{"formula": "perovskite (BaTiO3)_8 containing 4 Ba-site La and 4 Ti-site Sc", "case": "one quasi-random supercell, σ = 0, SG Cc, pseudocubic setting a ≤ b ≤ c, one domain, 0 K, clamped (constant strain)", "xc": "LDA", "remark": "the same calculation in r2SCAN+rVV10 missed its lab check; the cell is polar, so this may be a frozen ferroelectric's response", "mean static permittivity": 54.1, "static permittivity along a": 56.0, "static permittivity along b": 56.0, "static permittivity along c": 50.2}
{"formula": "Ba-site-substituted BaTiO3 in the perovskite structure (1 Cd per 8 f.u.)", "case": "stress-free, space group Cm, pseudocubic axes a ≤ b ≤ c, single domain at 0 K and fixed strain", "xc": "r²SCAN+rVV10 with PBEsol's Born charges and ε∞", "remark": "this method missed its lab check; functionals disagree over twofold along one direction; functionals give different space groups; the cell is polar, so this may be a frozen ferroelectric's response", "mean static permittivity": 158, "static permittivity along a": 223, "static permittivity along b": 223, "static permittivity along c": 27.7}
{"formula": "Sr-site-substituted SrZrO3 in the perovskite structure (1 Zn per 8 f.u.)", "case": "unstressed, Pm symmetry, axes ordered a ≤ b ≤ c (pseudocubic), single domain, 0 K, fixed strain", "xc": "LDA", "remark": "the same calculation in r2SCAN+rVV10 missed its lab check", "mean static permittivity": 28.6, "static permittivity along a": 28.8, "static permittivity along b": 29.2, "static permittivity along c": 27.8}
{"formula": "rutile TiO2 supercell (16 formula units) with 1 Ga and 1 V substituting for Ti atoms", "case": "T = 0 K, single domain, strain fixed at the zero-stress geometry, most favorable configuration found, SG Cm, ideal rutile cell axes, a ≤ b", "xc": "LDA", "remark": "the same calculation in r2SCAN+rVV10 missed its lab check; the cell is polar, so this may be a frozen ferroelectric's response; undoped rutile TiO2 comes out much too soft", "mean static permittivity": 153, "static permittivity along a": 142, "static permittivity along b": 142, "static permittivity along c": 174}
{"formula": "tetragonal (P42/nmc) phase of HfO2 doped with Y on 12.5% of cation sites, with 3.12% of the O sites vacant for charge compensation", "case": "Hf28Y4O62 SQS supercell, one configuration, matched to the polar phase's (001) plane at +2% biaxial strain, own lowest-energy orientation", "xc": "LDA", "remark": "the same calculation in r2SCAN+rVV10 missed its lab check; the tetragonal cell is distorted, and is tetragonal only on average", "mean static permittivity (at fixed strain)": 22.4, "static permittivity normal to the film (at fixed strain, with its fourfold axis in the film's plane)": 23.4, "lowest principal static permittivity (at fixed strain)": 18.5, "middle principal static permittivity (at fixed strain)": 22.6, "highest principal static permittivity (at fixed strain)": 25.9}
{"formula": "rutile-structured TiO2 with Ga-for-Ti and Cl-for-O substitutions (1 and 1, respectively, per 16-f.u. supercell)", "case": "T = 0 K, single domain, strain fixed at the zero-stress geometry, most favorable configuration found, SG Cm, ideal rutile cell axes, a ≤ b", "xc": "GGA-PBEsol", "remark": "the same calculation in r2SCAN+rVV10 missed its lab check; the rutile cell can't hold a distortion that may lower it; the cell is polar, so this may be a frozen ferroelectric's response; undoped rutile TiO2 comes out much too soft", "mean static permittivity": 157, "static permittivity along a": 104, "static permittivity along b": 104, "static permittivity along c": 262}
{"formula": "perovskite-type SrZrO3/BaZrO3 superlattice with (001) interfaces", "case": "alternating 1 and 1 cation layers, zero stress, P21/m, pseudocubic a ≤ b, monodomain at 0 K, clamped", "xc": "GGA-PBEsol", "remark": "not checked against measurements", "mean static permittivity": 44.1, "static permittivity normal to the layers": 45.1, "static permittivity along a": 43.1, "static permittivity along b": 44.1, "static permittivity along c": 45.1}
{"formula": "orthorhombic Pca2_1 Hf0.5Zr0.5O2 with Gd and Ge on 6.25% and 3.12% of the cation sites and compensating V_O on 1.56% of the O sites", "case": "stress-free, Zr15Hf14Gd2GeO63 SQS supercell, one configuration", "xc": "r²SCAN+rVV10", "mean static permittivity (at fixed strain)": 24.6, "static permittivity along the long axis a (at fixed strain)": 20.7, "static permittivity along b (at fixed strain)": 25.8, "static permittivity along the polar axis c (at fixed strain)": 27.2}